Simulation summary

- Sr3Sc4O9 [R3, No. 146]: r2SCANh theoretical least direct gap 4.92 eV, density 4.47 g/cm³, energy above competing phases 42 meV/atom
- Li5Nb6O18 [P1, No. 1]: DFT-HSE06 theoretical least direct gap 4.42 eV, theoretical band gap with spin-orbit coupling 4.39 eV, density 4.57 g/cm³, energy above competing phases 40 meV/atom